With optB88-vdW, we obtain for monoclinic LuScCl4Br2 (C2) a ΔHf of -2.57 eV/atom. With PBEsol, we obtain for monoclinic CaMgLa4Se2S4 (Pm) a ΔHf of -1.97 eV/atom. Calculations on rhombohedral CoPdPt2Se6 (R-3) with r²SCAN+rVV10 yield a ΔHf of -0.33 eV/atom. With HSE06, we obtain for SrPdGa (P-62m) a ΔHf of -0.68 eV/atom.